Simulation summary

When an N atom (bonded to 2 C and Si, and to Si of the surface) of intact adsorbed SiH(NMe2)3 on pristine NiSi(010) in the Pnma setting with b as the smallest lattice parameter (adsorbed at a surface density of 0.89 × 10¹⁴ per cm²) is calculated with PBEsol ΔSCF on r2SCAN+rVV10 geometries (remark: not checked against measurements; the thin slab distorts; the surface is metastable, as it has a lower form; at best metastable, as a reacted form is lower), the shift in nitrogen 1s binding energy from that of nitrogen bonded to 2 C and Si in tris(dimethylamino)silane vapour, on adding the work function of the surface without the adsorbate is 0.72 eV.
We ran r2SCAN molecular dynamics on one impact of a neutral 25 eV Ar atom on rearranged form of amorphous SiO2 with F (incident along the normal, aimed at a point 0.1 Å from the middle of the widest gap between the top atoms, on a line that passes 1.84 Å from F 0.5 Å below the top and 1.56 Å from O 1.2 Å below the top, slab at 0 K, depths below the host's highest atom, negative above it) (remark: the total energy wasn't well conserved; one trajectory, not a mean; a learned potential made the glass) and found that its kinetic energy (KE) of the bombarding particle after 39.8 fs is 17.54 eV, its kinetic energy (KE) of the bombarding particle after 47 fs is 14.98 eV, its kinetic energy (KE) of the bombarding particle after 55.6 fs is 6.56 eV, its kinetic energy (KE) of the bombarding particle after 118 fs is 0.63 eV, its kinetic energy (KE) of the bombarding particle after 224.2 fs is 0.68 eV and its kinetic energy (KE) of the bombarding particle after 335.9 fs is 0.55 eV.